Computed values

According to r2SCAN, CoMoC$_{2}$O$_{4}$N$_{2}$H$_{8}$ (space group P2$_{1}$/c) has an enthalpy of formation of -0.77 eV atom⁻¹.

At the r2SCAN level, the dilute limit of Ge doping in hexagonal C40 Si$_{2}$Ti shows a ΔH$_{sol}$(Ge on Si site) of 0.31 eV, an enthalpy of solution of Ge substituting for Si at the solubility limit of 0.31 eV and a relaxation volume of Ge on the Si site of 2.7 Å³.